Calculated properties

LiMg2Mn2Te5 [C2] by r²SCAN → net magnetic moment μ 0.90 Bohr magnetons per atom